Task: estimate the HSE06-D3(BJ)//r2SCAN+rVV10 result for the reaction F* + H* → HF(g) (recombinative desorption) at the two atoms of one dimer (Si-F and Si-H) on otherwise unpassivated Si(001)-(2×1) (2.36 nm² surface cell) (remark: r2SCAN+rVV10 missed its lab check on barriers; a lower path may exist; no saddle was found).
Answer: barrier height 2.89 eV

Q: What does r2SCAN+rVV10 give for the etch step (*N)2(*NH)SiCl + HF(g) → (*N)(*NH)SiClF + *NH (HF breaking the Si-N back bond (to *N)) on β-Si3N4(0001) with 6.0 Cl and 6.0 NH per nm² (1.50 nm² cell) (remark: this method missed its lab check on barriers; a higher saddle may lie on the way)?
A: The barrier height ΔE‡ above the adsorbed pre-reaction complex is 1.64 eV, the ΔE‡ measured from the separated reactants is 1.47 eV and the Ea,rev is 1.47 eV.